Relaxed structures from a DFT study of these cases:
- an N vacancy with added Cl near the interface of Si3N4 on the polar faces of Al0.25Ga0.75N
- an N vacancy near the interface of Si3N4 on the polar faces of Al0.25Ga0.75N

They can include metastable forms and reference structures, such as a clean host or a free molecule. Learned potentials proposed many of the starting structures, and made any amorphous part.

A periodic cell (Al20ClGa55H21N145Si50), relaxed in HSE06:
292
Lattice="11.4786 0 0 -0.4415 11.4701 0 -0.3003 -0.2072 23.7841" pbc="T T T"
H 7.341 10.293 0.017
N 10.201 1.201 0.469
N 0.04 6.634 0.525
N 9.173 4.41 0.672
N 6.999 1.975 0.794
N 3.834 2.714 0.83
N 0.752 3.525 0.832
N 6.095 5.023 0.763
N 2.135 8.896 0.836
N 10.572 9.68 0.822
N 4.308 11.076 0.77
N 1.645 0.412 0.949
N 8.313 7.37 0.917
N 5.255 8.038 0.912
N 3.109 5.803 0.957
N 7.485 10.415 1.006
Ga 8.75 2.496 1.241
Al 0.414 1.676 1.347
Ga 10.148 7.857 1.33
Al 9.264 10.967 1.32
Ga 6.549 0.266 1.412
Ga 3.37 0.891 1.433
Ga 5.694 3.185 1.392
Ga 10.952 4.873 1.388
Ga 7.838 5.571 1.44
Ga 1.795 7.047 1.362
Al 0.851 10.185 1.416
Ga 2.584 4.093 1.453
Al 4.773 6.264 1.452
Ga 6.998 8.626 1.545
Ga 3.912 9.324 1.49
N 8.809 2.504 3.248
N 9.246 10.925 3.235
N 0.374 1.744 3.264
N 10.978 4.835 3.3
N 10.12 7.83 3.288
N 0.88 10.064 3.322
N 6.548 0.191 3.363
N 3.513 0.943 3.377
N 5.681 3.31 3.351
N 2.593 4.042 3.398
N 7.843 5.537 3.362
N 4.847 6.317 3.37
N 1.751 7.101 3.36
N 3.919 9.309 3.414
N 6.969 8.602 3.451
Ga 1.706 0.435 3.907
Ga 10.116 1.229 3.937
Ga 7.016 1.999 3.922
Ga 9.218 4.275 3.947
Al 3.062 5.816 3.908
Ga 10.567 9.635 3.927
Ga 3.924 2.742 3.981
Ga 0.82 3.507 3.952
Al 6.11 5.042 3.972
Ga -0.013 6.595 3.981
Ga 8.35 7.329 3.974
Al 5.238 8.066 4.012
Al 2.16 8.841 3.987
Ga 7.473 10.422 3.971
Ga 4.366 11.131 4.028
N 3.033 5.82 5.833
N 1.724 0.441 5.879
N 10.122 1.203 5.89
N 7.015 1.937 5.895
N 3.928 2.729 5.922
N 0.803 3.518 5.905
N 9.276 4.279 5.896
N 6.142 5.023 5.858
N 0.001 6.533 5.928
N 8.365 7.339 5.909
N 5.226 8.11 5.892
N 2.197 8.832 5.885
N 10.564 9.629 5.877
N 7.451 10.433 5.925
N 4.398 11.111 5.978
Al 6.576 0.193 6.529
Ga 0.413 1.712 6.544
Ga 8.789 2.475 6.507
Ga 5.7 3.239 6.53
Ga 2.599 4.028 6.504
Al 11.012 4.774 6.506
Ga 7.906 5.543 6.505
Ga 4.806 6.298 6.506
Al 1.757 7.071 6.47
Ga 10.146 7.846 6.52
Ga 7.01 8.619 6.511
Al 3.926 9.345 6.515
Ga 0.865 10.124 6.533
Ga 9.241 10.891 6.548
Ga 3.483 0.943 6.556
N 6.571 0.192 8.434
N 8.791 2.469 8.449
N 11.029 4.746 8.395
N 7.875 5.541 8.448
N 1.779 7.065 8.354
N 3.965 9.306 8.405
N 3.46 0.973 8.519
N 0.45 1.661 8.512
N 5.672 3.263 8.491
N 2.65 3.974 8.46
N 4.871 6.286 8.463
N 10.159 7.864 8.454
N 6.992 8.592 8.461
N 0.891 10.16 8.498
N 9.252 10.873 8.506
Ga 9.241 4.275 9.017
Al 6.152 5.013 9.05
Ga 0.018 6.556 8.995
Ga 8.385 7.349 9.049
Al 5.258 8.06 9.018
Ga 10.124 1.205 9.102
Ga 7.017 1.972 9.096
Al 3.936 2.731 9.091
Ga 0.884 3.475 9.102
Ga 3.066 5.779 9.066
Ga 2.194 8.826 9.089
Ga 7.454 10.382 9.083
Ga 4.348 11.108 9.065
Al 1.753 0.419 9.153
Ga 10.617 9.627 9.176
N 9.241 4.274 10.942
N 0.098 6.538 10.898
N 5.235 8.053 10.903
N 3.943 2.735 10.991
N 6.191 4.986 10.954
N 3.035 5.784 11.006
N 8.446 7.389 10.975
N 4.303 11.021 11.011
N 1.724 0.413 11.08
N 10.098 1.255 11.058
N 7.069 1.957 11.066
N 0.869 3.431 11.089
N 2.217 8.769 11.055
N 7.445 10.383 11.054
N 10.636 9.66 11.161
Ga 11.033 4.793 11.483
Ga 7.936 5.617 11.53
Ga 4.829 6.239 11.549
Ga 6.497 0.153 11.625
Al 0.393 1.665 11.637
Al 8.809 2.547 11.607
Ga 5.703 3.212 11.626
Al 1.762 7.016 11.647
Ga 7.002 8.564 11.56
Al 3.949 9.238 11.584
Ga 3.508 0.941 11.692
Ga 9.186 10.943 11.657
Ga 2.631 4.015 11.758
Ga 10.276 7.771 11.762
Ga 0.972 10.074 11.839
H 0.263 1.518 13.218
H 3.718 1.121 13.288
N 8.859 3.04 13.397
N 10.865 5.114 13.409
N 8.245 5.918 13.441
N 6.73 8.23 13.428
N 6.084 0.073 13.453
N 4.947 6.064 13.459
N 1.541 7.057 13.528
N 2.902 4.223 13.646
N 3.966 8.707 13.557
Cl 9.301 9.175 13.64
N 5.527 3.153 13.715
N 1.448 9.786 13.826
N 8.934 0.255 13.871
H 0.018 4.442 13.866
Si 9.211 4.63 13.917
Si -0.14 6.808 13.911
H 4.227 9.626 13.948
H 6.492 3.394 13.96
Si 8.095 7.473 14.062
Si 5.303 7.59 14.059
Si 4.489 4.619 14.213
H 0.423 2.626 14.343
Si 2.333 8.344 14.318
H 9.27 11.272 14.372
Si 5.525 1.384 14.46
Si 8.736 1.868 14.635
Si 6.928 11.309 14.551
N 0.528 3.367 15.046
Si 2.141 3.899 15.126
Si 0.832 10.63 15.114
N 7.15 1.496 15.226
N 1.49 0.829 15.379
N 9.193 4.384 15.581
N 10.618 10.731 15.552
N 3.344 2.747 15.715
N -0.441 6.837 15.748
N 4.598 0.473 15.774
N 10.033 1.904 15.82
N 5.587 7.682 15.76
N 8.328 7.773 15.752
N 6.551 10.213 15.792
N 4.654 4.84 15.945
Si 10.587 3.502 16.043
N 2.736 8.076 16.024
Si -0.142 0.872 16.153
Si 2.981 1.189 16.156
H 9.029 5.168 16.195
N 1.907 5.274 16.227
Si 6.935 8.611 16.307
Si 9.762 7.589 16.701
Si 4.292 7.955 16.773
N 1.218 10.056 16.753
Si 5.215 10.888 16.783
H 6.353 2.067 16.921
Si 4.492 3.359 16.856
Si 0.448 5.811 16.945
Si 3.39 5.407 17.05
Si -0.431 10.247 17.152
Si 2.444 9.2 17.445
N 4.182 9.604 17.39
N 11.039 4.272 17.464
N 5.638 2.37 17.592
H 6.779 6.071 17.688
N 10.225 8.943 17.748
N 2.543 1.375 17.798
N -0.184 0.357 17.876
N 9.378 6.451 17.916
N 6.798 0.139 18.034
N 3.998 6.713 17.956
N 7.016 8.789 18.01
N 3.444 4.025 18.062
H 1.964 0.651 18.192
N 0.568 6.794 18.393
H 8.714 2.188 18.553
Si 7.906 6.02 18.634
Si 7.322 10.382 18.73
Si 2.635 2.748 18.805
Si 10.041 3.927 18.905
Si 5.868 1.299 19.013
N 9.625 2.248 18.997
N 8.331 4.46 19.191
Si 10.546 6.542 19.198
N 2.074 8.868 19.181
Si 10.326 0.714 19.287
N 8.935 10.697 19.345
Si 10.063 9.316 19.462
Si 6.462 8.139 19.575
Si 4.232 6.292 19.671
N 4.949 -0.046 19.816
N 1.261 3.047 19.829
Si 1.566 7.287 19.763
N 10.914 5.019 19.923
N 3.779 2.314 19.989
N 5.389 4.924 20.025
N 2.518 5.878 20.115
N 7.471 6.88 20.09
N 9.864 7.793 20.146
N 4.857 7.937 20.122
N 6.371 2.507 20.221
N 6.606 9.768 20.171
Si 7.08 4.078 20.287
N 2.108 0.333 20.366
N -0.065 9.908 20.409
Si 1.683 10.078 20.422
Si 1.098 4.68 20.464
Si 4.869 3.384 20.612
Si 3.74 0.748 20.658
Si 4.75 9.756 20.652
Si 1.1 1.614 20.909
H -0.425 10.718 20.927
N 10.962 0.944 21.003
Si 8.669 7.389 21.308
H 0.108 8.234 21.329
N 0.662 7.38 21.379
N 3.109 9.901 21.518
Si 7.234 10.104 21.765
N 8.351 0.287 22.026
N 7.333 4.337 22.026
N 0.751 4.842 22.177
N 9.525 6.045 22.207
N 8.176 8.755 22.166
N 4.047 0.947 22.334
N 4.494 3.653 22.271
N 5.505 10.155 22.252
H 7.55 0.833 22.357
Si 9.794 1.261 22.38
N 1.652 2.309 22.394
N 10.096 3.043 22.381
H 5.447 6.144 22.399
Si -0.188 6.252 22.483
Si 8.945 4.415 22.682
Si 5.752 4.754 22.794
Si 4.031 10.835 22.805
Si 3.408 2.42 22.895
Si 0.355 3.361 22.894
H 1.905 8.681 23.601
H 10.226 9.458 23.584
H 7.959 7.32 23.691
H 4.988 7.882 23.677

A periodic cell (Al20Ga55H21N146Si50), relaxed in r2SCAN:
292
Lattice="11.4786 0 0 -0.4415 11.4701 0 -0.3003 -0.2072 23.7841" pbc="T T T"
H 7.28 10.313 0.013
N 10.198 1.195 0.474
N 0.043 6.624 0.537
N 9.175 4.401 0.677
N 6.993 1.975 0.779
N 3.833 2.709 0.829
N 0.75 3.515 0.836
N 6.09 5.02 0.759
N 2.125 8.893 0.832
N 10.563 9.675 0.814
N 4.305 11.075 0.769
N 1.636 0.411 0.944
N 3.102 5.798 0.943
N 8.304 7.364 0.911
N 5.244 8.036 0.899
N 7.47 10.417 0.999
Ga 8.745 2.491 1.236
Ga 10.14 7.85 1.321
Al 9.251 10.963 1.306
Ga 6.537 0.271 1.413
Ga 3.361 0.888 1.43
Al 0.404 1.673 1.351
Ga 5.689 3.183 1.388
Ga 2.579 4.089 1.45
Ga 10.952 4.866 1.394
Ga 7.835 5.565 1.436
Al 4.765 6.263 1.44
Ga 1.791 7.043 1.365
Al 0.84 10.182 1.406
Ga 6.987 8.626 1.531
Ga 3.903 9.325 1.484
N 8.792 2.507 3.249
N 9.229 10.932 3.227
N 0.359 1.748 3.27
N 5.663 3.314 3.348
N 10.966 4.838 3.309
N 10.103 7.835 3.283
N 0.862 10.07 3.319
N 6.528 0.199 3.362
N 3.491 0.947 3.379
N 2.575 4.048 3.4
N 7.826 5.54 3.36
N 4.826 6.322 3.363
N 1.736 7.106 3.364
N 6.949 8.606 3.441
N 3.898 9.313 3.41
Ga 1.684 0.439 3.915
Ga 10.099 1.235 3.939
Ga 6.998 2.006 3.921
Ga 9.201 4.279 3.943
Al 3.044 5.823 3.913
Ga 10.547 9.641 3.92
Ga 3.905 2.747 3.978
Ga 0.805 3.51 3.963
Al 6.088 5.05 3.965
Ga -0.032 6.604 3.982
Ga 8.333 7.336 3.967
Al 5.218 8.071 4.004
Al 2.139 8.849 3.987
Ga 7.455 10.427 3.959
Ga 4.346 11.135 4.024
N 3.001 5.837 5.841
N 1.692 0.453 5.898
N 10.1 1.22 5.899
N 6.988 1.95 5.893
N 3.899 2.743 5.922
N 0.776 3.534 5.926
N 9.252 4.293 5.895
N 6.108 5.035 5.851
N -0.029 6.553 5.935
N 8.337 7.353 5.904
N 5.193 8.122 5.884
N 2.166 8.844 5.889
N 10.536 9.643 5.872
N 7.423 10.447 5.911
N 4.372 11.12 5.976
Al 6.55 0.205 6.525
Ga 8.758 2.493 6.505
Ga 5.673 3.252 6.528
Ga 2.578 4.046 6.51
Al 10.98 4.799 6.511
Ga 7.873 5.551 6.49
Ga 4.777 6.313 6.51
Al 1.723 7.087 6.484
Ga 10.113 7.867 6.528
Ga 6.978 8.636 6.498
Al 3.896 9.357 6.517
Ga 0.83 10.13 6.54
Ga 9.209 10.902 6.535
Ga 3.461 0.955 6.552
Ga 0.385 1.729 6.563
N 6.541 0.208 8.427
N 8.751 2.496 8.448
N 10.988 4.792 8.408
N 7.827 5.545 8.425
N 1.729 7.086 8.374
N 6.946 8.617 8.44
N 3.924 9.32 8.406
N 3.431 0.991 8.515
N 5.632 3.276 8.486
N 2.621 4.002 8.474
N 4.832 6.307 8.469
N 10.106 7.907 8.469
N 0.844 10.171 8.512
N 9.208 10.899 8.485
N 0.417 1.693 8.575
Ga 9.196 4.305 9.027
Al 6.11 5.024 9.05
Ga -0.038 6.605 9.024
Ga 8.315 7.352 9.012
Al 5.225 8.082 9.026
Al 1.743 0.417 9.134
Ga 10.049 1.212 9.092
Ga 6.975 1.988 9.097
Al 3.904 2.747 9.099
Ga 0.85 3.548 9.093
Ga 3.03 5.812 9.086
Ga 2.159 8.845 9.109
Ga 7.424 10.397 9.095
Ga 4.322 11.123 9.065
Ga 10.553 9.688 9.205
N 9.196 4.303 10.945
N 6.13 4.991 10.942
N -0.012 6.635 10.944
N 8.345 7.371 10.918
N 5.209 8.079 10.91
N 3.904 2.752 10.996
N 2.969 5.832 11.032
N 7.424 10.402 11.041
N 4.262 11.044 11
N 1.681 0.43 11.074
N 10.07 1.283 11.055
N 7.042 1.973 11.064
N 0.825 3.5 11.13
N 2.182 8.797 11.077
N 10.548 9.754 11.216
Al 0.365 1.709 11.291
Ga 10.953 4.872 11.532
Ga 6.47 0.161 11.621
Al 8.783 2.57 11.594
Ga 5.673 3.218 11.638
Ga 7.862 5.613 11.588
Ga 4.789 6.268 11.557
Ga 10.096 7.897 11.603
Ga 6.984 8.591 11.559
Al 3.932 9.264 11.609
Ga 3.48 0.953 11.712
Al 1.675 7.06 11.678
Ga 2.626 4.053 11.784
Ga 0.928 10.076 11.875
Ga 9.095 11.012 11.876
H -0.185 1.348 13.16
H 3.539 1.091 13.276
H 0.541 1.193 13.348
N 6.029 0.001 13.438
N 8.985 2.956 13.383
N 6.984 8.275 13.442
N 10.802 5.205 13.452
N 8.08 5.77 13.498
N 5.01 6.107 13.452
N 1.405 7.146 13.547
N 10 7.808 13.491
N 4.063 8.691 13.553
N 8.927 0.094 13.658
N 5.571 3.135 13.728
N 2.955 4.278 13.654
N 1.57 9.823 13.82
H 6.544 3.385 13.946
H -0.011 4.533 13.871
Si 9.155 4.569 13.945
H 4.274 9.63 13.938
Si 8.404 7.419 14.007
Si 5.496 7.616 14.041
Si -0.205 6.842 14.117
Si 4.562 4.652 14.21
Si 2.393 8.34 14.317
H 0.478 2.63 14.38
Si 6.989 11.183 14.427
Si 5.644 1.334 14.487
Si 8.842 1.657 14.494
N 0.555 3.414 15.007
Si 2.182 3.913 15.124
Si 0.889 10.584 15.124
N 7.267 1.386 15.158
N 1.492 0.81 15.323
N 9.207 4.332 15.612
N 10.683 10.597 15.564
N 10.1 1.829 15.724
N 3.358 2.736 15.703
N 8.473 7.856 15.713
N 4.649 0.47 15.78
N 5.7 7.65 15.75
N 6.592 10.182 15.757
N 4.705 4.829 15.942
N -0.375 6.795 15.87
Si 10.603 3.444 16.03
N 2.815 8.049 16.008
Si -0.156 0.757 16.129
Si 2.999 1.172 16.123
H 9.072 5.134 16.213
N 1.953 5.261 16.246
Si 7.045 8.604 16.279
Si 9.813 7.592 16.75
Si 4.384 7.924 16.744
Si 4.533 3.335 16.835
N 1.33 10.061 16.772
Si 5.283 10.862 16.757
H 6.432 2.075 16.922
Si 0.499 5.748 17.007
Si 3.447 5.393 17.054
Si -0.333 10.187 17.174
N 4.269 9.568 17.387
N 11.075 4.199 17.469
Si 2.537 9.17 17.46
N 5.7 2.369 17.578
H 6.816 6.041 17.684
N 2.564 1.355 17.77
N 10.334 8.902 17.813
N -0.152 0.308 17.865
N 9.404 6.434 17.94
N 6.861 0.119 18.026
N 4.062 6.698 17.95
N 7.093 8.768 17.998
N 3.488 4.001 18.05
H 2.023 0.614 18.186
N 0.613 6.733 18.448
H 8.745 2.131 18.498
Si 7.932 5.988 18.641
Si 7.377 10.357 18.729
Si 2.66 2.728 18.782
Si 10.062 3.879 18.907
Si 5.921 1.271 18.999
N 9.639 2.198 18.979
N 8.356 4.424 19.193
Si 10.569 6.507 19.226
N 2.114 8.843 19.192
Si 10.358 0.677 19.277
N 8.98 10.661 19.368
Si 10.116 9.288 19.505
Si 6.505 8.123 19.561
Si 4.279 6.275 19.673
N 4.979 -0.067 19.804
N 1.292 3.022 19.822
Si 1.611 7.261 19.795
N 10.927 4.971 19.935
N 3.803 2.3 19.97
N 5.427 4.899 20.016
N 2.571 5.855 20.132
N 7.5 6.859 20.094
N 4.899 7.921 20.122
N 6.397 2.472 20.226
N 9.904 7.763 20.179
N 6.641 9.751 20.168
Si 7.109 4.04 20.288
N 2.142 0.313 20.359
Si 1.721 10.058 20.436
Si 1.124 4.648 20.467
N -0.023 9.881 20.463
Si 3.775 0.74 20.642
Si 4.891 3.365 20.601
Si 4.786 9.733 20.651
Si 1.126 1.59 20.904
N 10.987 0.93 20.998
H -0.382 10.695 20.977
Si 8.693 7.367 21.321
N 0.711 7.362 21.419
H 0.171 8.227 21.378
N 3.141 9.871 21.53
Si 7.262 10.088 21.766
N 8.369 0.277 22.013
N 7.348 4.315 22.03
N 0.776 4.822 22.183
N 9.546 6.023 22.218
N 8.204 8.739 22.177
H 7.564 0.822 22.346
N 4.072 0.938 22.324
N 4.506 3.643 22.26
N 5.534 10.145 22.258
Si 9.808 1.251 22.368
N 1.666 2.288 22.394
N 10.107 3.03 22.377
H 5.472 6.137 22.389
Si -0.162 6.236 22.497
Si 8.957 4.399 22.684
Si 5.764 4.745 22.787
Si 4.051 10.824 22.802
Si 3.422 2.408 22.89
Si 0.37 3.343 22.894
H 1.899 8.666 23.594
H 10.21 9.446 23.573
H 7.947 7.317 23.684
H 4.974 7.888 23.662
